DFT results

At the DFT-PBE level, half-Heusler HfPtGe shows an elastic constant C44 of 77.51 GPa, a Poisson's ratio (Hill average) of 0.321, a longitudinal speed of sound in a polycrystal of 4.285 km/s, a transverse speed of sound in a polycrystal of 2.199 km/s and an elastic Debye temperature of 272.1 K.

According to LDA (VWN), ScAlAs2 [P3m1] has a mean electron effective mass of 0.73 electron masses.